{"formula": "SnPtSSe3", "case": "sheet", "xc": "TPSS", "remark": "doubtful: it includes the strain energy of another functional's geometry", "mixing energy relative to isostructural Pt2SSe3 and Sn2SSe3 sheets [meV atom⁻¹]": -10.3}
{"formula": "Sn3PtS2Se6", "case": "2D sheet", "xc": "r2SCAN", "mixing energy relative to isostructural Pt2SSe3 and Sn2SSe3 sheets [meV atom⁻¹]": -8.288}